Calculated properties

compound	symmetry	case	functional	remark	result
rhombohedral ordered PbZr<sub>0.5</sub>Ti<sub>0.5</sub>O<sub>3</sub>	R3m	iron on the lead site (FePb), lattice site of multiplicity 3 and Wyckoff letter a, bonded to 9 O, bond lengths averaging 2.77 Å	DD-RSH-CAM	a lower state may be missing; the carriers may be the host's own; a charge may not be stable; a further charge may be stable; this method missed its lab check	minimum stable charge state -2 e
gas-phase abstraction Pt(CH3)3Cp + CH3 → Pt(CH2)(CH3)2Cp + CH4	-	-	PBE0-D3(BJ)//ωB97X-D3(BJ)	the same calculation in ωB97M-V missed its lab check on transition metals' reaction enthalpies	ΔH<sub>r</sub>(T = 298 K) -23.6 kJ/mol
near-interface O vacancy in GeO<sub>2</sub>/Ge(001)	-	5.1 Å into the amorphous GeO2 from interface 2, total charge 0, reaction: Ge-Ge + HF → Ge-F + H-Ge	HISS + transition-state theory with a kT/h prefactor	one path at one site in one model; may include a change elsewhere in the stack; not checked against measurements	log10 of the ZPE-corrected forward rate constant in s⁻¹ at 125 °C -1.0; log10 of the ZPE-corrected forward rate constant in s⁻¹ at 400 °C 4.9; log10 k_−1 (k_−1 in s⁻¹, reverse step, ZPE-corrected) at 125 °C -16.7; log10 k_−1 (k_−1 in s⁻¹, reverse step, ZPE-corrected) at 400 °C -4.4
h-BN	-	nitrogen vacancy (VN), total magnetic moment 1 μB for q = 0 and 0 μB for q = -1	DD-r2SCAN	-	E(0/-1) - E<sub>VBM</sub> 5.10 eV; E<sub>CBM</sub> - E(0/-1) 1.64 eV
hydroxylated α-cristobalite SiO<sub>2</sub>(101) (single silanols, 4.9 OH/nm²)	-	band of the Si-O stretch of OH bonded to Hf and Si (one mode per cell) at the reacting site after the step O-H* + HfCp(NMe2)3 → O-Hf(NMe2)3* + CpH, supercell cross-section 1.6 nm²	rev-vdW-DF2	the product may have lower forms	d<sub>avg</sub> of the bonds involved in the stretching mode 1.666 Å
an intermediate of the gas-phase protolysis RhClF5 + HCl → RhCl2F4 + HF	-	quartet, whose only reacting bonds are the old Rh-F and the new H-F, off the path	ωB97X-D3(BJ)	-	d(Rh–F) for the bond broken by the reaction 2.19 Å; Mayer bond index of the Rh-F bond that the reaction cleaves 0.29; d(H–Cl) for the bond broken by the reaction 1.95 Å; Mayer bond index of the H-Cl bond that the reaction cleaves 0.20; r_Rh–Cl (bond formed during the reaction) 3.68 Å; Rh-Cl Mayer bond order (bond formed by the reaction) 0.00
reaction Ir(EtCp)(chd)* → Ir(cyclo[CH2CHCHCHCHCH])(EtCp)* + H* on Ir(111) precovered with 3.7 NH per nm²	-	1.61 nm² cell, chd: 1,3-cyclohexadiene	harmonic transition-state theory on optB88-vdW//rev-vdW-DF2	the same calculation in rev-vdW-DF2 missed its lab check on clean surfaces' barriers; the layer has a lower arrangement that the search missed; the search may have missed a lower arrangement of the layer; may be too fast, as any rise to the separated fragments isn't counted	log10(k<sub>f</sub>/s⁻¹) at 200 °C 3.3; log10(k<sub>f</sub>/s⁻¹) at 300 °C 5.0; log10(k<sub>f</sub>/s⁻¹) at 400 °C 6.2
near-interface oxygen interstitial in SiO<sub>2</sub>/4H-SiC(11-20)	-	amorphous SiO<sub>2</sub> layer, 0.8 Å away from interface 1, bonded to 2 silicon atom(s) when the charge is +1 and 2 when it is -2	HISS	one site in one model; its rebonding leaves an atom further out short of a bond; the defect moves or rebonds away from this site; not converged with the cell's size; its depth differs with its charge; the same calculation in HSE06 missed its lab check	-1/-2 trap level above the valence band edge of 4H-SiC 2.12 eV
a Si dangling bond (backed by three Si) near the interface of HfSiO4 on Si(001)	-	0.5 Å into the Si from interface 2, the lower (001) face of Si against HfSiO4, total charge 0, reaction: Si-F + H2O → Si-OH + HF	RPBE + transition-state theory with a kT/h prefactor	one path at one site in one model; an end point may not be fully relaxed; not checked against measurements	log10 of the ZPE-corrected forward rate constant in s⁻¹ at 125 °C 7.6; log10 of the ZPE-corrected forward rate constant in s⁻¹ at 400 °C 10.0; log10 k_−1 (k_−1 in s⁻¹, reverse step, ZPE-corrected) at 125 °C 5.8; log10 k_−1 (k_−1 in s⁻¹, reverse step, ZPE-corrected) at 400 °C 8.9
CaF2	Fm-3m	interstitial H, charge -1, Oh symmetry, local vibrational mode: the only one, 3-fold degenerate	RPBE at r2SCAN's lattice	-	harmonic vibrational frequency 943 cm^-1
wurtzite BeO	P63mc	F on O's site, charge -1, atom: F with 3 Be at 1.49 to 1.77 Å, part of the defect	HSE06 ΔSCF on r2SCAN geometries	such values missed their lab check, which had only other elements	F 1s core-level shift with respect to F_O in the +1 charge state -3.35 eV
pristine GaAs(110)	-	surface Ga atom (bonded to 3 As, and to N of the adsorbate; 0.1 Å below the adsorbate-free surface's top heavy atom) beside the adsorbed product of the step NH3 → NH2* + H* (NH3 dissociates at a bond to H), adsorbed at an areal density of 0.74/nm²	HSE06 ΔSCF on r2SCAN+rVV10 geometries	its lab check passed, but had no case like this; its calibration, in a metal, may not carry over; the product may have lower forms	Ga 2p3/2 binding energy (referenced to the vacuum level of the adsorbate-free surface, calibrated to one measured line) 1121.54 eV
gas-phase dissociative ionization e⁻ + BCl2(hfac) → BCl2⁺ + hfac + 2 e⁻	-	hfac: hexafluoroacetylacetonato	ωB97M-V//ωB97X-D3(BJ)	not checked against measurements	thermochemical onset at 0 K 12.77 eV
the second transition state in the aqueous cleavage of the Si-O bond of SiF3-OHf(OH)3 (a cluster model of a silicate of Hf) by HF2⁻	-	3 further explicit waters, etchant at 1 mol/L, associative path; at this point: Si-F forms and H transfer	B3LYP-D4/C-PCM	-	d(Si–O) for the bond to the leaving group 1.644 Å; modulus of the imaginary frequency ω<sub>i</sub> 162 cm^-1; bond-forming Si–F distance 2.513 Å; bond angle between the attacking and departing groups 80 degrees
a-In–Ga–Zn–O with cation ratio In:Ga:Zn = 1:3:2	-	Ga atom (bonded to 4 O; 3.12 Å from the defect) at interstitial H (charge -1; as a hydroxyl; nearest metals Zn at 2.6 Å, Zn at 2.7 Å, Ga at 2.7 Å, In at 2.8 Å and Ga at 2.9 Å)	HSE06 on r2SCAN geometries	such values missed their lab check; a learned potential made the glass; metals trap two of the electrons, and in HSE06 such forms are almost never as stable as charge +1	⁷¹Ga quadrupolar coupling constant C_Q -18.6 MHz
a 4-atom Au cluster on bare rutile TiO2(110)	-	lowest heaped or upright form	r2SCAN+rVV10	depends on the slab's thickness	smallest Au-Au separation within the cluster 2.50 Å; shortest distance to a surface O atom 2.06 Å; Q<sub>Bader</sub> of the cluster 0.09 e; μ<sub>spin</sub>(cluster), Hirshfeld 0.0 μB; cluster adhesion energy referenced to the unrelaxed gas-phase cluster in its supported shape (positive means bound) 2.79 eV